ZrInSn (space group Cmcm), (001) surface, 4.2 Å film
functional: LDA
remark: doubtful
N(E) within ~0.2 eV of EF: 0.481 states/eV per atom

YNi2Ga (space group P63/mmc, #194)
functional: MACE-MPA-0 (machine-learned potential)
lowest zone-centre optic mode frequency (negative when imaginary): 74.21 cm-1

Al5GaPAs2Sb3 (space group Cm)
functional: MACE-MPA-0 (machine-learned potential)
enthalpy of formation: -0.30 eV atom⁻¹

Na2AcBiSe4 (space group P2/m), neutral Na-on-Bi antisite, 32-atom cell, from the pure elements
functional: HSE
remark: doubtful: it includes the strain energy of another functional's geometry
E_f: 1.39 eV

Y3Pt(001) surface (space group Pnma, #62), film thickness 16.1 Å
functional: r²SCAN
specific surface energy: 1.22 J/m^2

WTiO4 (space group Pmc21, #26), F_{O} (next to 2 W), 1 of 16 replaced
functional: GGA-PBEsol
remark: doubtful: the average over energy may be far from the value at the Fermi level itself, and can even change the other way
N(E) within ~0.4 eV of EF: 0.366 states/eV per atom

SrCuTeF (space group P4/nmm, #129), Sb_{Te}, 1 of 8 replaced
functional: PBEsol+D3(BJ)
remark: doubtful
total spin magnetic moment of the cell: 0.003 μB
largest atomic spin magnetic moment: 0.000 μB

HfZr4MoN6 (space group P3m1, #156), C_{N} (site 4 of 6), 1 of 24 replaced
functional: GGA-PBEsol
N(E) within ~0.4 eV of EF: 0.402 states/eV per atom

SrGaP (space group Pnma), (100) surface, 10.8 Å film
functional: HSE
remark: doubtful: it includes the strain energy of another functional's geometry
specific surface energy: 1.03 J/m^2

Ti4CoBi2 (space group I4/mcm), (101) surface, 10.9 Å film
functional: PET-OMat-S (machine-learned potential)
specific surface energy: 1.44 J/m^2

ZrAuCu (space group P-6m2, #187), Zn_{Cu}, 1 of 12 replaced
functional: HSE
N(E) within ~0.4 eV of EF: 0.494 states/eV per atom

ordered In0.75Ga0.25Te0.5Se0.5 (space group Pm, #6), neutral Cu_{i}, 32-atom cell, chemical potentials of the pure elements
functional: SevenNet-l3i5+D3(BJ) (machine-learned potential)
E_f: 0.90 eV

CeRh2Sn2 (space group P4/nmm), (100) surface, 4.4 Å film
functional: GGA-PBEsol
specific surface energy: 0.93 J/m^2

Cd2HgSSe2 (space group P3m1, #156)
functional: GGA-PBEsol
bulk elastic modulus: 54 GPa

SrNi2Si2 (space group I4/mmm, #139), neutral V_{Sr}, supercell of 25 atoms
functional: MS1
N(E) within ~0.4 eV of EF: 0.565 states/eV per atom

cerium fluorosulfide (space group P4/nmm, #129)
functional: HSE
remark: doubtful: the run may have ended in a false, metastable or unconverged electronic or spin state
net magnetization: 0.33 μ_B/atom

ζ′-Au5Sn, In_{Au} (next to 10 Au and 2 Sn), 1 of 20 replaced
functional: r²SCAN
remark: doubtful: the k-mesh, or the interpolation on it, may be too coarse
lattice parameter a: 5.180 angstrom
c-axis lattice parameter: 14.41 angstrom

La3Fe2N3P2 (space group I4/mmm, #139)
functional: PET-OMat-S (machine-learned potential)
lowest zone-centre optic mode frequency (negative when imaginary): 78.25 cm-1

Ta3MoSi2C6 (space group P3m1, #156), neutral Si_{Mo}, 48-atom cell, chemical potentials of the pure elements
functional: r²SCAN
E_f: -0.37 eV

tialite (aluminum titanate), Cu_{Al}, 1 of 12 replaced
functional: HSE
energy of substitution: 7.89 eV

LaMnSbO6(11-20) surface (space group P312, #149), film thickness 10.2 Å
functional: r²SCAN
electron affinity: 4.71 eV

Ta2RuPt(001) surface (space group C2/m, #12), film thickness 14.5 Å
functional: r²SCAN
N(E) within ~0.2 eV of EF: 0.766 states/eV per atom

Rh3Ge2 (space group P-3m1)
functional: HSE
remark: doubtful
N(E) within ~0.4 eV of EF: 0.249 states/eV per atom

MgB(11-20) surface (space group R-3m, #166), film thickness 4.7 Å
functional: WC
remark: doubtful
N(E) within ~0.2 eV of EF: 0.446 states/eV per atom

BaCaC2O6 (space group P21/m), (010) surface, 5.2 Å film
functional: r²SCAN
mean nearest-neighbour (NN) spacing: 1.517 angstrom
z_max − z_min of the slab's atomic positions: 5.009 angstrom
shortest interatomic distance: 1.254 angstrom

B19 TiAu martensite, Hf_{Ti}, 1 of 16 replaced
functional: r²SCAN
N(E) within ~0.4 eV of EF: 0.742 states/eV per atom
spin polarisation in the vicinity of the Fermi level: 19.96 %
total spin magnetic moment of the cell: 17.3 μB
largest atomic spin magnetic moment: 1.034 μB

Nb2MoVS8 (space group Pmm2), neutral S vacancy (next to 2 Mo and 1 Nb), 24-atom cell
functional: optB88-vdW
N(E) within ~0.4 eV of EF: 0.511 states/eV per atom
spin polarisation in the vicinity of the Fermi level: -10.96 %
total spin magnetic moment of the cell: 3.191 μB
largest atomic spin magnetic moment: 0.997 μB

iron antimonate (space group Cmmm, #65)
functional: PBEsol+DMFT
maximum long-time d-shell magnetic moment in the paramagnetic phase: 4.720 μB
maximum short-time (τ = 0) d-shell moment: 4.747 μB

sodium orthothioborate (space group C2/c, #15), Cl_{S} (site 2 of 2), 1 of 12 replaced
functional: HLE16
total spin magnetic moment of the cell: 1.004 μB
largest atomic spin magnetic moment: 0.443 μB

Rh2AgCu3 (space group P4/mmm, #123)
functional: r²SCAN
net magnetization: 0.30 μ_B/atom

Ca2MgPd2 (space group Immm), (100) surface, 6.5 Å film
functional: GGA-PBEsol
specific surface energy: 1.02 J/m^2

Y4PtIn3 (space group P4/mmm, #123)
functional: r²SCAN+SOC
N(E) within ~0.4 eV of EF: 0.562 states/eV per atom